Simulation summary

According to r2SCAN+rVV10, the reaction B(CH3)3(g) → B(CH3)2* + CH3* (dissociative adsorption) at two neighbouring rebonded atoms at a step's foot (bare Si and bare Si) on Si(001)-(2×1):H surface with SB steps of the rebonded type, bare only at the reaction site (4.73 nm² surface cell) (remark: not checked against measurements) has an energy of adsorption before reaction, with negative values for bound states of -0.61 eV and an E_rxn (product vs. separated reactants) of -2.32 eV.

At the r2SCAN+rVV10 level, the etch step (*O)3Si(NH2) + HCl(g) → (*O)2SiCl(NH2) + *OH (HCl breaking the Si-O back bond) on hydroxylated (101) face of α-cristobalite (SiO2) bearing 4.9 Q³ silanols per nm² (1.63 nm² surface cell) (remark: not checked against measurements) shows an energy change on adsorption of the intact reactant (negative if bound) of -0.39 eV, an energy of reaction (infinitely separated reactants to product) of 1.00 eV and a ΔE_rxn (separated reactants → product, best site found) of 0.04 eV.